Calculated properties

Co3Al2 (space group R-3m, rhombohedral) | hybrid DFT (HSE06) (remark: doubtful) | formation enthalpy: -0.3 eV per atom